Crystal	Space group	Method	Lowest non-acoustic phonon frequency at Γ using the PBEsol functional (negative values denote imaginary modes) [cm-1]	Highest zone-centre vibrational frequency in PBEsol neglecting LO–TO splitting [cm-1]	PBEsol frequency of the softest cell-doubling mode (negative values denote imaginary modes) [cm-1]	Most negative phonon frequency (PBEsol, 0 if no imaginary modes) [cm-1]	PBEsol highest phonon frequency ω_max [cm-1]	Average phonon wavenumber in GGA-PBEsol [cm-1]
V₄GaSnC₂	P6̄m2, #187	PBEsol, harmonic	85	699	52	0	699	329